Simulation summary

hexagonal Pt2Si3 (P63/mmc)
functional: DFT (LDA)
density of states within about 0.2 eV of the Fermi energy: 0.298 states/eV per atom

CuPt2, (0001) surface slab, ~13 Å thick, outermost Pt replaced by Ni
functional: DFT-HSE06
remark: doubtful
density of states within about 0.2 eV of the Fermi energy: 0.433 states/eV per atom

rhombohedral Mo2W2Nb3 (R-3m)
functional: HISS
density of states within about 0.2 eV of the Fermi energy: 0.489 states/eV per atom

hexagonal VCaGe3(10-10) surface (P63/mmc), 21.3 Å thick layer
functional: DFT (LDA)
density of states within about 0.2 eV of the Fermi energy: 0.369 states/eV per atom

tetragonal Zn3Cu2Ta(110) surface (P4/mmm), 6.0 Å thick layer
functional: HSEsol+SOC
density of states within about 0.2 eV of the Fermi energy: 0.475 states/eV per atom

AgHfSc, (001) surface slab, film thickness ca. 12 Å, Miller indices {001} in the underlying tetragonal lattice, Y substitution at the outermost Sc positions
functional: DFT-HSE06
density of states within about 0.2 eV of the Fermi energy: 1.055 states/eV per atom

tetragonal Al5PtIr4(110) surface (P4/mmm), 8.3 Å thick layer
functional: DFT-HSE06
density of states within about 0.2 eV of the Fermi energy: 0.402 states/eV per atom

tetragonal CoMn3 (I4/mmm)
functional: DFT (LDA)
density of states within about 0.2 eV of the Fermi energy: 1.498 states/eV per atom
maximum local spin moment: 0.000 Bohr magnetons

AuPdYMg, (110) surface slab, ~12 Å thick, outermost Au replaced by Ag
functional: DFT-HSE06
density of states within about 0.2 eV of the Fermi energy: 0.539 states/eV per atom

orthorhombic SnInAu2 (Pmmn)
functional: DFT-PBEsol
density of states within about 0.2 eV of the Fermi energy: 0.334 states/eV per atom
polycrystalline shear modulus in the Voigt-Reuss-Hill approximation: 21.90 GPa
Young's modulus E in the Hill approximation: 60.88 GPa
VRH Poisson's ratio: 0.390
polycrystalline longitudinal sound velocity: 3.204 km s⁻¹
transverse acoustic velocity v_T in polycrystalline form: 1.362 km s⁻¹

Fe5O8 (C2/m), (100) surface, 9.5 Å film
functional: LDA+U
density of states within about 0.2 eV of the Fermi energy: 0.271 states/eV per atom
spin polarization near the Fermi level: 82.67 %
maximum local spin moment: 4.138 Bohr magnetons

tetragonal Ru2SmGe2(100) surface (I4/mmm), 4.2 Å thick layer
functional: v2-sregTM
density of states within about 0.2 eV of the Fermi energy: 1.526 states/eV per atom
spin polarization near the Fermi level: 59.09 %
maximum local spin moment: 5.281 Bohr magnetons